Simulation summary

Task: estimate the r2SCAN+rVV10 result for orthorhombic Ba9Cd4Sb8Te [No. 44].
Answer: formation energy from the elements -1.14 eV/atom

Q: What does r2SCAN give for trigonal Cs2Sc(HPO3)2F [No. 164]?
A: The formation energy from the elements is -2.36 eV/atom.

Q: What does r2SCAN give for Rb3Ca2VW2O12 [C2/c]?
A: The formation energy from the elements is -2.65 eV/atom.

Task: estimate the r2SCAN result for orthorhombic ordered Ge0.25Si0.75C [No. 31].
Answer: formation energy from the elements -0.13 eV/atom

Q: What does r2SCAN give for monoclinic Rb2Si4O9 [No. 12]?
A: The formation energy from the elements is -2.84 eV/atom.
As measured, Rb2Si4O9 (phase not stated) has a formation enthalpy of -980.8 kcal/mol (single crystal, 298 K).

Q: What does r2SCAN+U give for trigonal YbMg8V3O12 [No. 164]?
A: The formation energy from the elements is -2.81 eV/atom.

Q: What does r2SCAN give for cubic Zr4N3 [No. 221]?
A: The formation energy from the elements is -1.63 eV/atom.

Task: estimate the r2SCAN result for trigonal Fe2GaAl2Te2 [No. 164].
Answer: formation energy from the elements -0.28 eV/atom